missing As atom with added H near the Al2O3-on-As-terminated-GaAs(001) interface, 0.7 Å into the GaAs from interface 1, the upper As-terminated (001) face of GaAs against Al2O3; HISS (remark: one site in one model; one charge is only metastable; its depth differs with its charge; the same calculation in HSE06 missed its lab check); E(+2/0) − EV, with EV of GaAs -0.07 eV; E(+1/0) − EV, with EV of GaAs -0.98 eV